Computed values

Compound  System  Functional  Remark  Ir 4f7/2 BE (vs. E_F, one-point calibration to experiment) [eV]  Ir 4f7/2 relative binding energy (substrate line set to zero) [eV]
(2×2)-O_fcc/Ir(111) at θ_O = 0.25  surface Ir atom (bonded to 9 Ir, and to Cl of the adsorbate; 1.2 Å below the adsorbate-free surface's top heavy atom) beside intact adsorbed Cl2, coverage 0.98 per nm²  PBEsol ΔSCF on r2SCAN+rVV10 geometries  at best metastable, as a reacted form is lower  60.56  -0.25